[DFT (r2SCAN)] trigonal Cu8Ru32C (space group P-3m1, trigonal), nonmagnetic calculation: volume = 13 Å³/atom
[r2SCAN+rVV10] monoclinic Al2InZnAsSe4 (space group C2, monoclinic): mass density = 4.67 g/cc, energy relative to the most stable decomposition products = 38 meV per atom, E_coh = 3.66 eV/atom
[r2SCAN+rVV10] monoclinic HfTe4 (space group P21/m, monoclinic): calculated minimum vertical gap between the valence and conduction bands = 0.52 eV
[r2SCAN+rVV10] orthorhombic SnCa2S4 (space group Pbam, orthorhombic): volume = 23 Å³/atom
[DFT (r2SCAN)] orthorhombic PtNiW (space group Pmmn, orthorhombic): magnetic moment = 0.0 Bohr magnetons per atom
[DFT (PBEsol)] monoclinic WTa35N18 (space group Cm, monoclinic), (201) facet: surface energy per unit area = 3.1 J/m^2
[r2SCAN+U] monoclinic MoB2O6 (space group C2, monoclinic): volume = 11 Å³/atom
[DFT (r2SCAN)] tetragonal RuCa7O7 (space group P4/nmm, tetragonal) (remark: the magnetic order is undecided): maximum on-site magnetic moment = 0.78 Bohr magnetons, μ0M = 0.05 T, magnitude of the spin polarization at the Fermi level = 15 %, ferromagnetic stabilization energy relative to the lowest competing magnetic order = 0.0 meV per magnetic atom
[DFT (r2SCAN)] Ti4Au2SiC2 (space group P63/mmc): volume = 14 Å³/atom
[DFT (r2SCAN)] tetragonal NiCo2Ti (space group P4/mmm, tetragonal): calculated energy gap = 0.0 eV
[hybrid DFT (HSE06)] rhombohedral ordered LaGa0.5Al0.5O3 (space group R-3, rhombohedral): enthalpy of formation = -3.1 eV/atom
[hybrid DFT (HSE06)] trigonal GaPHCl (space group P-3m1, trigonal): calculated minimum vertical gap between the valence and conduction bands = 2.88 eV, calculated band gap in the presence of spin-orbit coupling = 2.84 eV